compound & system & method & Hirshfeld atomic charge of Mo [e] & Hirshfeld charge of the cyclopentadienyl ligand [e] & net Hirshfeld charge of the hydroxide ligand [e] & net Hirshfeld spin population at the Mo site & Hirshfeld spin population on the Cp ligand & Hirshfeld spin population of the OH ligand \\
\hline
gaseous MoCp(OH)⁺ & quartet, cation of: (cyclopentadienyl)(hydroxo)molybdenum & ωB97X-D3(BJ) & 0.78 & 0.32 & -0.10 & 2.76 & 0.20 & 0.04 \\